1. ZrZn<sub>11</sub>Ga (C2/m, No. 12): DFT-r2SCAN average interband dielectric loss factor ε″ over the 800–2500 nm band 33
2. PtTeS (P3m1, No. 156): r²SCAN+rVV10 average interband dielectric loss factor ε″ over the 800–2500 nm band 29
3. Y2Pd2Bi (P4/mbm): DFT-r2SCAN average interband dielectric loss factor ε″ over the 800–2500 nm band 26
4. ErV<sub>6</sub>Sn<sub>6</sub> (P6/mmm, No. 191): DFT-r2SCAN average interband dielectric loss factor ε″ over the 800–2500 nm band 38
5. Mg<sub>2</sub>Co<sub>5</sub>SiB<sub>2</sub> (P4/mbm, No. 127): DFT-r2SCAN average interband dielectric loss factor ε″ over the 800–2500 nm band 29
6. Au<sub>5</sub>Si (Cm, No. 8): DFT-r2SCAN average interband dielectric loss factor ε″ over the 800–2500 nm band 53
7. Ta<sub>2</sub>C (Pnma, No. 62): DFT-r2SCAN average interband dielectric loss factor ε″ over the 800–2500 nm band 34
8. Y3Au7Si4 (C2/m): DFT-r2SCAN average interband dielectric loss factor ε″ over the 800–2500 nm band 29
9. La<sub>2</sub>TlGe<sub>2</sub> (P4/mbm, No. 127): DFT-r2SCAN average interband dielectric loss factor ε″ over the 800–2500 nm band 27
10. Ir<sub>2</sub>Al<sub>8</sub>Ge (C2/m, No. 12): DFT-r2SCAN average interband dielectric loss factor ε″ over the 800–2500 nm band 21
11. MnPd<sub>7</sub>Te<sub>2</sub> (I4/mmm, No. 139): DFT-r2SCAN average interband dielectric loss factor ε″ over the 800–2500 nm band 40
12. Pd4Cu3Au2 (C2/m): DFT-r2SCAN average interband dielectric loss factor ε″ over the 800–2500 nm band 38
13. Mn4Co3Pt (Pmmm): DFT-r2SCAN average interband dielectric loss factor ε″ over the 800–2500 nm band 22
14. BaIr<sub>2</sub>B<sub>2</sub> (Fddd, No. 70): DFT-r2SCAN average interband dielectric loss factor ε″ over the 800–2500 nm band 18
15. Sc<sub>3</sub>RuGa<sub>3</sub>Ge<sub>2</sub> (P-62m, No. 189): DFT-r2SCAN average interband dielectric loss factor ε″ over the 800–2500 nm band 20
16. Zr3AlB4 (Pmmm): DFT-r2SCAN average interband dielectric loss factor ε″ over the 800–2500 nm band 30
17. CaAu<sub>2</sub>Ge (Cmcm, No. 63): DFT-r2SCAN average interband dielectric loss factor ε″ over the 800–2500 nm band 33
18. NiRu<sub>3</sub>As<sub>4</sub> (Pm, No. 6): DFT-r2SCAN average interband dielectric loss factor ε″ over the 800–2500 nm band 27
19. CoNi<sub>6</sub>Cu<sub>2</sub> (P-6m2, No. 187): DFT-r2SCAN average interband dielectric loss factor ε″ over the 800–2500 nm band 40
20. Ho<sub>4</sub>Ni<sub>2</sub>InGe<sub>4</sub> (C2/m, No. 12): DFT-r2SCAN average interband dielectric loss factor ε″ over the 800–2500 nm band 25
21. Ti<sub>3</sub>Rh<sub>5</sub> (Pbam, No. 55): DFT-r2SCAN average interband dielectric loss factor ε″ over the 800–2500 nm band 43
22. NiRh<sub>3</sub>B<sub>3</sub> (R-3, No. 148): DFT-r2SCAN average interband dielectric loss factor ε″ over the 800–2500 nm band 43
23. Y<sub>2</sub>Cu<sub>4</sub>GaSi<sub>3</sub> (P-4m2, No. 115): DFT-r2SCAN average interband dielectric loss factor ε″ over the 800–2500 nm band 24
24. BaNi2AsP (I4mm): DFT-r2SCAN average interband dielectric loss factor ε″ over the 800–2500 nm band 15